Crystal  Space group  System  Theory  DOS within ~0.2 eV of EF [states/eV per atom]  Near-EF spin polarization [%]  Largest local magnetic moment (spin contribution) [μB]  E_strain [meV/atom]  Uniaxial tensile stress (negative in compression) [GPa]
orthorhombic Fe₂PtPd₃Ni₂  Amm2, orthorhombic  +2.4% uniaxial strain along [010]  PBEsol  0.834  -60.65  3.124  3.677  3.906